Simulation summary

With DFT-r2SCAN, we obtain for Ag substituting for Ru at the Σ3 (112)[1-10] symmetric tilt grain boundary in CsCl-type RuAl (4.59 solute atoms per nm²) (remark: the solute's site lies off the boundary plane) a shortest Ag-Al distance of 2.58 Å, a shortest Ag-Ru distance of 2.98 Å, a Bader charge of the Ag solute of -1.13 e and an expansion normal to the boundary, relative to the clean one of 0.15 Å.

Calculations on silver on the Sc sublattice at the Σ5 (210)[001] symmetric tilt grain boundary in L1₂-ordered Al$_3$Sc (solute coverage 2.68 atoms/nm²) with DFT-r2SCAN yield a shortest Ag-Al distance of 2.57 Å, a shortest Ag-Sc distance of 2.97 Å and an expansion normal to the boundary, relative to the clean one of -0.02 Å.